At the r²SCAN+rVV10 level, monoclinic Hg3NpSe2Cl6 [C2/m, #12] shows a 300 K effective density of valence-band states N_V of 1.5e+20 cm⁻³, an E(VB) − E(VB−1) in the spin channel of the valence-band maximum of 0.01 eV and an energy separation between the spin-up and spin-down valence-band maxima of 0.55 eV.

At the r²SCAN+U level, YbCo4O8 [C2/m] shows a 300 K effective density of valence-band states N_V of 1.1e+20 cm⁻³, an E(VB) − E(VB−1) in the spin channel of the valence-band maximum of 0.07 eV and an energy separation between the spin-up and spin-down valence-band maxima of 0.02 eV.

According to r²SCAN+U, triclinic W2O2(PO4)(P2O7) [P-1, #2] has a 300 K effective density of valence-band states N_V of 3.9e+20 cm⁻³, an E(VB) − E(VB−1) in the spin channel of the valence-band maximum of 0.06 eV and an energy separation between the spin-up and spin-down valence-band maxima of 1.97 eV.

According to r²SCAN+U, Ca2CeMoO6 [P21/c] has a 300 K effective density of valence-band states N_V of 1.4e+20 cm⁻³, an E(VB) − E(VB−1) in the spin channel of the valence-band maximum of 0.00 eV and an energy separation between the spin-up and spin-down valence-band maxima of 1.93 eV.

At the r²SCAN+U level, tetragonal MnOF [P4_12_12, #92] shows a 300 K effective density of valence-band states N_V of 2e+20 cm⁻³, an E(VB) − E(VB−1) in the spin channel of the valence-band maximum of 0.00 eV and an energy separation between the spin-up and spin-down valence-band maxima of 0.64 eV.

According to r²SCAN+rVV10, orthorhombic Eu(NH3)2(BH4)2 [Pbcn, #60] has a 300 K effective density of valence-band states N_V of 2.6e+21 cm⁻³ and an E(VB) − E(VB−1) in the spin channel of the valence-band maximum of 0.00 eV.

According to r²SCAN+U, rhombohedral barium iron osmium oxide Ba2FeOsO6 [R-3m, #166] has a 300 K effective density of valence-band states N_V of 3.2e+20 cm⁻³, an E(VB) − E(VB−1) in the spin channel of the valence-band maximum of 0.00 eV and an energy separation between the spin-up and spin-down valence-band maxima of 1.15 eV.

According to r²SCAN+U+rVV10, monoclinic potassium strontium manganese chloride KSrMnCl5 [C2/c, #15] has a 300 K effective density of valence-band states N_V of 7.4e+19 cm⁻³, an E(VB) − E(VB−1) in the spin channel of the valence-band maximum of 0.01 eV and an energy separation between the spin-up and spin-down valence-band maxima of 0.60 eV.

At the r²SCAN level, triclinic manganese protactinium plutonium oxide MnPaPu2O8 [P-1, #2] shows a 300 K effective density of valence-band states N_V of 9.3e+19 cm⁻³, an E(VB) − E(VB−1) in the spin channel of the valence-band maximum of 0.05 eV and an energy separation between the spin-up and spin-down valence-band maxima of 1.37 eV.

According to r²SCAN+rVV10, triclinic thallium mercury neptunium sulfide Tl3HgNp3S8 [P-1, #2] has a 300 K effective density of valence-band states N_V of 1e+20 cm⁻³, an E(VB) − E(VB−1) in the spin channel of the valence-band maximum of 0.19 eV and an energy separation between the spin-up and spin-down valence-band maxima of 0.94 eV.

According to r²SCAN, orthorhombic InAm2SbO7 [Imma, #74] has a 300 K effective density of valence-band states N_V of 8.4e+19 cm⁻³, an E(VB) − E(VB−1) in the spin channel of the valence-band maximum of 0.04 eV and an energy separation between the spin-up and spin-down valence-band maxima of 2.00 eV.

At the r²SCAN level, tetragonal barium europium zinc oxide Ba5Eu8Zn4O21 [I4/m, #87] shows a 300 K effective density of valence-band states N_V of 2.7e+20 cm⁻³, an E(VB) − E(VB−1) in the spin channel of the valence-band maximum of 0.00 eV and an energy separation between the spin-up and spin-down valence-band maxima of 0.54 eV.

According to r²SCAN, hexagonal CeHS [P6_3/mmc, #194] has a 300 K effective density of valence-band states N_V of 4.2e+20 cm⁻³, an E(VB) − E(VB−1) in the spin channel of the valence-band maximum of 0.06 eV and an energy separation between the spin-up and spin-down valence-band maxima of 2.24 eV.

At the r²SCAN+U level, rhombohedral Ba2La2NiW2O12 [R-3m, #166] shows a 300 K effective density of valence-band states N_V of 3.2e+20 cm⁻³, an E(VB) − E(VB−1) in the spin channel of the valence-band maximum of 0.00 eV and an energy separation between the spin-up and spin-down valence-band maxima of 0.40 eV.

According to r²SCAN+U+rVV10, tetragonal cesium cobalt chloride Cs3CoCl5 [I4/mcm, #140] has a 300 K effective density of valence-band states N_V of 2.7e+20 cm⁻³, an E(VB) − E(VB−1) in the spin channel of the valence-band maximum of 0.00 eV and an energy separation between the spin-up and spin-down valence-band maxima of 0.06 eV.

According to r²SCAN+U, Ca2TiVO6 [P21/c] has a 300 K effective density of valence-band states N_V of 3.8e+20 cm⁻³, an E(VB) − E(VB−1) in the spin channel of the valence-band maximum of 0.00 eV and an energy separation between the spin-up and spin-down valence-band maxima of 1.56 eV.

At the r²SCAN level, Fe4P6ON12 [I-43m] shows a 300 K effective density of valence-band states N_V of 7.4e+20 cm⁻³, an E(VB) − E(VB−1) in the spin channel of the valence-band maximum of 0.00 eV and an energy separation between the spin-up and spin-down valence-band maxima of 0.08 eV.

According to r²SCAN+rVV10, trigonal lead americium iodide PbAm3I8 [P3m1, #156] has a 300 K effective density of valence-band states N_V of 1.5e+20 cm⁻³, an E(VB) − E(VB−1) in the spin channel of the valence-band maximum of 0.00 eV and an energy separation between the spin-up and spin-down valence-band maxima of 2.38 eV.

At the r²SCAN+U level, Sr3NiInO6 [P21/c] shows a 300 K effective density of valence-band states N_V of 2.8e+20 cm⁻³, an E(VB) − E(VB−1) in the spin channel of the valence-band maximum of 0.00 eV and an energy separation between the spin-up and spin-down valence-band maxima of 0.69 eV.

According to r²SCAN, triclinic copper indium ruthenium oxide Cu2InRuO6 [P-1, #2] has a 300 K effective density of valence-band states N_V of 2.3e+20 cm⁻³, an E(VB) − E(VB−1) in the spin channel of the valence-band maximum of 0.14 eV and an energy separation between the spin-up and spin-down valence-band maxima of 0.27 eV.

According to r²SCAN, CsUBS4 [P21/m] has a 300 K effective density of valence-band states N_V of 1e+21 cm⁻³, an E(VB) − E(VB−1) in the spin channel of the valence-band maximum of 0.00 eV and an energy separation between the spin-up and spin-down valence-band maxima of 0.62 eV.

According to r²SCAN+U, monoclinic Li4NiSeO6 [C2, #5] has a 300 K effective density of valence-band states N_V of 3.6e+20 cm⁻³, an E(VB) − E(VB−1) in the spin channel of the valence-band maximum of 0.04 eV and an energy separation between the spin-up and spin-down valence-band maxima of 0.51 eV.

At the r²SCAN+U level, Ba2MnPuO6 [Fm-3m] shows a 300 K effective density of valence-band states N_V of 7.9e+19 cm⁻³, an E(VB) − E(VB−1) in the spin channel of the valence-band maximum of 0.18 eV and an energy separation between the spin-up and spin-down valence-band maxima of 1.67 eV.

At the r²SCAN level, rhombohedral lithium neptunium selenide LiNpSe2 [R-3m, #166] shows a 300 K effective density of valence-band states N_V of 2.7e+19 cm⁻³, an E(VB) − E(VB−1) in the spin channel of the valence-band maximum of 0.18 eV and an energy separation between the spin-up and spin-down valence-band maxima of 1.69 eV.

At the r²SCAN+U level, monoclinic Tl2UBr2Cl4 [C2/m, #12] shows a 300 K effective density of valence-band states N_V of 3.4e+20 cm⁻³, an E(VB) − E(VB−1) in the spin channel of the valence-band maximum of 0.01 eV and an energy separation between the spin-up and spin-down valence-band maxima of 0.96 eV.

At the r²SCAN level, tetragonal europium iridium hydride Eu2IrH5 [I4mm, #107] shows a 300 K effective density of valence-band states N_V of 4.8e+21 cm⁻³, an E(VB) − E(VB−1) in the spin channel of the valence-band maximum of 0.00 eV and an energy separation between the spin-up and spin-down valence-band maxima of 0.54 eV.

According to r²SCAN+U, CrW3(PO4)6 [P1] has a 300 K effective density of valence-band states N_V of 3.8e+20 cm⁻³, an E(VB) − E(VB−1) in the spin channel of the valence-band maximum of 0.10 eV and an energy separation between the spin-up and spin-down valence-band maxima of 0.92 eV.

According to r²SCAN+U+rVV10, KCaVCl6 [P-31c] has a 300 K effective density of valence-band states N_V of 6.7e+20 cm⁻³, an E(VB) − E(VB−1) in the spin channel of the valence-band maximum of 0.00 eV and an energy separation between the spin-up and spin-down valence-band maxima of 1.02 eV.

According to r²SCAN, CoFeRh4S8 [F-43m] has a 300 K effective density of valence-band states N_V of 1.5e+20 cm⁻³, an E(VB) − E(VB−1) in the spin channel of the valence-band maximum of 0.38 eV and an energy separation between the spin-up and spin-down valence-band maxima of 0.28 eV.

At the r²SCAN level, orthorhombic La3PuO4Cl4 [Pmm2, #25] shows a 300 K effective density of valence-band states N_V of 8.2e+20 cm⁻³, an E(VB) − E(VB−1) in the spin channel of the valence-band maximum of 0.05 eV and an energy separation between the spin-up and spin-down valence-band maxima of 2.78 eV.

At the r²SCAN+U level, monoclinic CoTi2O2(PO4)2 [P2_1/c, #14] shows a 300 K effective density of valence-band states N_V of 5.7e+20 cm⁻³, an E(VB) − E(VB−1) in the spin channel of the valence-band maximum of 0.00 eV and an energy separation between the spin-up and spin-down valence-band maxima of 0.18 eV.

At the r²SCAN+U+rVV10 level, Tl2VHCl6 [P21/c] shows a 300 K effective density of valence-band states N_V of 1.6e+20 cm⁻³, an E(VB) − E(VB−1) in the spin channel of the valence-band maximum of 0.00 eV and an energy separation between the spin-up and spin-down valence-band maxima of 0.47 eV.